According to DFT-r2SCAN, HfTiNi4 (F-43m) has a compression modulus of 197 GPa. According to DFT-r2SCAN, Ba12Cl5F19 (P-62m) has a compression modulus of 56 GPa. At the DFT-r2SCAN level, Ca₂CuGe₂Si (Fmmm) shows a compression modulus of 67 GPa. At the DFT-r2SCAN level, the barium magnesium ruthenium oxide Ba₃MgRu₂O₉ (P3̄m1) shows a compression modulus of 144 GPa.